Computed values

Crystal & Space group & Functional & Result \\
\hline
K2NpO2Br4 & C2/m, No. 12 & r2SCAN+U & calculated band gap E_g 1.80 eV \\
AcBr2F & R3m, No. 160 & r2SCAN+rVV10 & in-plane (ab) hole effective mass 2.4 m_e; effective mass of holes in the c direction 0.54 m_e \\
Fe6Co2N & I4/mmm, No. 139 & r2SCAN & free-carrier plasma energy without interband screening 3.20 eV; lowest of the three principal unscreened plasma energies 3.06 eV; position of the lowest plasmon resonance 16.00 eV; opaque-surface solar absorptance α_sol 42 %; visible transmittance T_vis at a film thickness of 10 nm 22 %; hyperbolic spectral bandwidth Δ(ħω) 0.00 eV \\
Ba2ZnGa7 & P-4m2, No. 115 & r2SCAN & n(Ba 5p) per atom summed over filled states 5.9; occupied Ba 5p band centre relative to E_F -13.50 eV; n(Zn 3d) per atom summed over filled states 10; occupied Zn 3d band centre relative to E_F -7.35 eV; n(Ga 4s) per atom summed over filled states 1.2; occupied Ga 4s band centre relative to E_F -6.30 eV \\